DFT results

L10 AgPd by DFT (r2SCAN) -> density of states within about 0.4 eV of the Fermi energy 0.488 states/eV per atom
TaNbAl6 (Cmmm), neutral Nb-on-Ta antisite, 32-atom cell by DFT-LDA -> density of states within about 0.4 eV of the Fermi energy 0.161 states/eV per atom
K2PbSiTe4 (C2/m) by DFT-LDA -> density of states within about 0.4 eV of the Fermi energy 0.519 states/eV per atom
Fe6Co2PtNi3 (Amm2) by DFT (PBEsol) -> density of states within about 0.4 eV of the Fermi energy 1.127 states/eV per atom, largest on-site spin moment 2.569 Bohr magnetons
TaNbC2 (R-3m), vanadium-for-tantalum substitution, 1 in 7 by DFT (r2SCAN) -> density of states within about 0.4 eV of the Fermi energy 0.320 states/eV per atom
rock-salt TaC (Fm-3m), neutral nitrogen at an interstitial site, 32-atom cell by DFT (PBEsol) -> density of states within about 0.4 eV of the Fermi energy 0.290 states/eV per atom
TiNbO4 (Imm2), nitrogen-for-oxygen substitution (next to 2 Nb and 1 Ti), 12.5% N by DFT (PBEsol) (remark: doubtful) -> density of states within about 0.4 eV of the Fermi energy 0.298 states/eV per atom
AgSbTe2 (R-3m), neutral Li interstitial, 28-atom cell by DFT (r2SCAN) -> density of states within about 0.4 eV of the Fermi energy 0.206 states/eV per atom
Nb6AlIn (Pm-3) by LAK -> density of states within about 0.4 eV of the Fermi energy 1.216 states/eV per atom
NbSeTe (P-6m2), Bi substituting for Se (site 1 of 2), 1 in 12 by PBE+D3(BJ) (remark: doubtful: the average over energy may be far from the value at the Fermi level itself, and can even change the other way) -> density of states within about 0.4 eV of the Fermi energy 0.812 states/eV per atom
NbMoS2Se2 (P-6m2), neutral molybdenum antisite on the niobium site, 24-atom cell by rev-vdW-DF2 (remark: doubtful) -> density of states within about 0.4 eV of the Fermi energy 0.342 states/eV per atom
Hf4Al3 (Cmmm) by DFT (PBEsol) -> density of states within about 0.4 eV of the Fermi energy 0.493 states/eV per atom
Hf3Nb5N8 (Amm2) by DFT (r2SCAN) -> density of states within about 0.4 eV of the Fermi energy 0.289 states/eV per atom
HfWCN (P3m1), fluorine-for-carbon substitution, 1 in 9 by DFT (PBEsol) -> density of states within about 0.4 eV of the Fermi energy 0.330 states/eV per atom
CrB-type NiB, neutral boron-site vacancy, 24-atom cell by DFT (r2SCAN) -> density of states within about 0.4 eV of the Fermi energy 0.330 states/eV per atom
body-centered cubic K by DFT (r2SCAN) -> density of states within about 0.4 eV of the Fermi energy 0.739 states/eV per atom
Co3Pt2Ni3 (Pmmm), ruthenium-for-cobalt substitution (next to 2 Co, 6 Ni and 4 Pt), 1 in 12 by DFT (PBEsol) -> density of states within about 0.4 eV of the Fermi energy 1.287 states/eV per atom, spin polarization around the Fermi energy -51.89 %, total magnetic moment per cell 31.61 Bohr magnetons, largest on-site spin moment 1.854 Bohr magnetons
Ag2CdTiO4 (P-3m1), Zr substituting for Ti, 1 in 4 by DFT (PBE) -> density of states within about 0.4 eV of the Fermi energy 0.700 states/eV per atom
Ti4NiAl11 (P4mm), neutral Ti vacancy (site 3 of 4), 32-atom cell by DFT (r2SCAN) -> density of states within about 0.4 eV of the Fermi energy 0.425 states/eV per atom, spin polarization around the Fermi energy 3.08 %, total magnetic moment per cell 1.293 Bohr magnetons, largest on-site spin moment 0.595 Bohr magnetons
TiHfCN (R-3m), boron-for-carbon substitution, 12.5% B by DFT (PBE) -> density of states within about 0.4 eV of the Fermi energy 0.317 states/eV per atom
VMo3N4 (P-3m1), manganese-for-vanadium substitution, 1 in 4 by DFT (PBEsol) (remark: doubtful) -> density of states within about 0.4 eV of the Fermi energy 0.452 states/eV per atom
TaNbC (Cm) by DFT (PBE) -> density of states within about 0.4 eV of the Fermi energy 0.435 states/eV per atom
Hf2SSeTe2 (P3m1), neutral S vacancy, 24-atom cell by DFT-LDA -> density of states within about 0.4 eV of the Fermi energy 0.366 states/eV per atom
Cd2AuAg (Fm-3m) by DFT (r2SCAN) -> density of states within about 0.4 eV of the Fermi energy 0.240 states/eV per atom